Fe$_{5}$Co$_{4}$Ni in #83, applied [100]–[001] shear of +4.5%; optPBE-vdW; DOS within ~0.2 eV of E$_{F}$: 0.995 states/eV per atom; spin polarization ratio near the Fermi energy: -72.18 %; maximum local spin moment: 2.661 μB
ScAg2BiS4 in P2/m; r2SCAN meta-GGA; hole effective mass (harmonic mean over directions): 0.244 m_0; median energy of optical transitions: 3.697 eV
Cd3Al2O6 in R3m; DFT (PBEsol) (remark: without LO-TO splitting); maximum zone-center phonon frequency (no LO-TO splitting): 661 cm^-1
Ge$_{2}$O$_{3}$H$_{2}$ in #148; rev-vdW-DF2; hole effective mass (harmonic mean over directions): 2.685 m_0; median energy of optical transitions: 9.423 eV
CsInSe in P4/nmm; SCAN; electron band mass: 0.49 m_0
B2 CoFe in #221, +0.8% axial strain in the [001] direction; PBEsol+DMFT; largest paramagnetic-state d-shell local moment at long times: 2.294 μB; largest equal-time local magnetic moment of any d shell: 2.605 μB
Mn$_{9}$Cd$_{3}$CN$_{2}$ in #164; DFT (PBEsol); net magnetic moment μ: 1.0 Bohr magnetons per atom
Hg3Zn5S5Se3 in P3m1; HSE06 hybrid DFT; calculated E$_{g}$: 0.7 eV
RuIrCo in #156; DFT-LDA; DOS within ~0.2 eV of E$_{F}$: 1.052 states/eV per atom; spin polarization ratio near the Fermi energy: 2.57 %; maximum local spin moment: 1.459 μB
YbRuS3 in Pnma; DFT (PBEsol); ΔH$_{f}$: -1.1 eV atom⁻¹
Li2MgTiS4 in I-4; HSE06 hybrid DFT; ΔH$_{f}$: -1.4 eV atom⁻¹
WNi7 in Fm-3m; DFT (PBEsol) (remark: doubtful); second-order elastic constant C$_{44}$: 147.8 GPa; ν$_{H}$: 0.309; longitudinal acoustic velocity (polycrystalline average): 5.869 km/s; polycrystalline shear wave velocity: 3.083 km/s; Debye temperature derived from elastic moduli: 461.7 K
Ca$_{2}$CoPO$_{6}$ in #225; r2SCAN meta-GGA; net magnetic moment μ: 0.4 Bohr magnetons per atom
LaPdCuZn in #160, (0001)-plane biaxial strain: -0.5%; PET-OMat-S (machine-learned potential); atomic volume: 20 Å^3/atom
ZrHfCu in #123; PET-OMat-S (machine-learned potential); bulk modulus: 108 GPa
HfNb$_{2}$P in #63; DFT (PBEsol); atomic volume: 17 Å^3/atom
ZnCd3S4 in Pm; r2SCAN meta-GGA; calculated E$_{g}$: 1.7 eV
Fe5IrSi2 in P-4m2; r2SCAN meta-GGA (remark: doubtful); ΔH$_{f}$: -0.3 eV atom⁻¹
CrNbO$_{3}$ in #167; LDA+U; DOS within ~0.2 eV of E$_{F}$: 0.549 states/eV per atom; spin polarization ratio near the Fermi energy: 57.07 %; maximum local spin moment: 3.986 μB
orthorhombic BaSiO$_{3}$; r2SCAN meta-GGA; calculated minimum vertical band gap: 5.475 eV
ZnMoSe$_{4}$ in #13; HSE06 hybrid DFT; calculated E$_{g}$: 0.0 eV
SrCoPdO$_{6}$ in #163; HSE06 hybrid DFT; net magnetic moment μ: 0.3 Bohr magnetons per atom
Co$_{2}$Ni$_{3}$Pd$_{3}$ in #10, -1% axial strain in the [010] direction; r2SCAN meta-GGA; net magnetic moment μ: 0.9 Bohr magnetons per atom
La$_{4}$IrO$_{7}$ in #12; DFT (PBEsol); DOS within ~0.4 eV of E$_{F}$: 0.230 states/eV per atom
Sr$_{3}$Sc$_{2}$HfO$_{9}$ in #164; rMS-RPBEl (remark: doubtful: it includes the strain energy of another functional's geometry); ΔH$_{f}$: -2.8 eV atom⁻¹
Ba$_{2}$SrIn$_{2}$As$_{4}$ in #12, +2.4% (001) biaxial strain, out-of-plane dimension fixed; TPSS; calculated E$_{g}$: 0.2 eV
RuCo3Ag in R3m, at 8 GPa; DFT-LDA; DOS within ~0.2 eV of E$_{F}$: 1.224 states/eV per atom; spin polarization ratio near the Fermi energy: -32.54 %; maximum local spin moment: 1.633 μB
ZnInGeAs3 in Cm, +3% biaxial strain in the (001) plane, other dimensions held; DFT (PBEsol); DOS within ~0.2 eV of E$_{F}$: 0.060 states/eV per atom; strain energy: 18.27 meV/atom; half-trace of the in-plane stress tensor (compression negative): 3.803 GPa
Hg$_{2}$Zn$_{2}$S$_{3}$Te in #160, (11$\bar{2}$0)-plane biaxial strain: -0.5%; HSE06 hybrid DFT; calculated E$_{g}$: 0.0 eV
Ni3Zn2Sn in P-3m1, +2.4% shear strain between [11-20] and [0001]; DFT-LDA; DOS within ~0.2 eV of E$_{F}$: 0.508 states/eV per atom
Pb$_{2}$Sn$_{3}$HgTe$_{6}$ in #12, -1.6% axial strain in the [010] direction; r2SCAN meta-GGA; DOS within ~0.4 eV of E$_{F}$: 0.287 states/eV per atom; σ$_{uniaxial}$ (tensile > 0): -0.771 GPa
Gd2PtAl4Si2 in I4/mmm; PET-OMat-S (machine-learned potential); ΔH$_{f}$: -0.7 eV atom⁻¹